Simulation summary

LDA run on cesium thallium tantalum chloride (CsTlTaCl6) (P3m1, No. 156) (remark: doubtful: the cell and its end members may not have kept one structure) finished: Cs2TaCl6–Tl2TaCl6 mixing energy (P-3m1 endmembers as reference) = 3.785 meV/atom